Formula & Space group & System & Method & Remark & Result \\
\hline
Ti-Rh-Co compound Ti3RhCo2 & P4/mmm & - & HSE06 & doubtful & maximum site-projected spin moment 1.815 μ_B \\
ZrPt2S3Se3 & Cm & - & r2SCAN+D3(BJ) & without LO-TO splitting & maximum zone-center phonon frequency (no LO-TO splitting) 355 cm⁻¹ \\
LiAgCdSiSe3Te & P1 & - & HSE06 & - & calculated direct band gap 1.945 eV \\
alpha-quartz silica & - & +1.5% uniaxial strain along [0001], other dimensions held & LDA & - & strain energy 0.538 meV per atom; stress along the uniaxial loading direction (positive for tension) 1.485 GPa \\